With r²SCAN, we obtain for Hg2BeTe3 (Cmc2_1) a magnetization M of 0.00 μ_B/atom. Calculations on Sc2CoAgSn2 (P2_1/m) with r2SCAN+rVV10 (remark: the magnetic order is undecided) yield a magnetization M of 0.00 μ_B/atom. Calculations on Nb4NiSi (P4/mcc) with r2SCAN+rVV10 yield a magnetization M of 0.00 μ_B/atom. With r²SCAN, we obtain for Cu7AuP16 (P1) a magnetization M of 0.00 μ_B/atom. With r2SCAN+rVV10, we obtain for La2EuO3 (P-3m1) (remark: the magnetic order is undecided) a magnetization M of 1.17 μ_B/atom. With r²SCAN, we obtain for Sr2PoO (R-3m) a magnetization M of 0.00 μ_B/atom. Calculations on CoGaAl (Pmmm) with r²SCAN (remark: the magnetic order is undecided) yield a magnetization M of 0.03 μ_B/atom. Calculations on Sr2ScSbO6 (P21/c) with r²SCAN yield a magnetization M of 0.00 μ_B/atom. Calculations on Ge4As2Te7 (R-3m) with r2SCAN+rVV10 yield a magnetization M of 0.00 μ_B/atom. With r²SCAN, we obtain for Ti2ZnIn (P4/mmm) a magnetization M of 0.00 μ_B/atom. Calculations on Ba7Cu16ScO16 (I-42m) with r2SCANh yield a magnetization M of 0.00 μ_B/atom. With r2SCAN+rVV10, we obtain for Y7Pd2Te2 (Imm2) (remark: the magnetic order is undecided) a magnetization M of 0.05 μ_B/atom.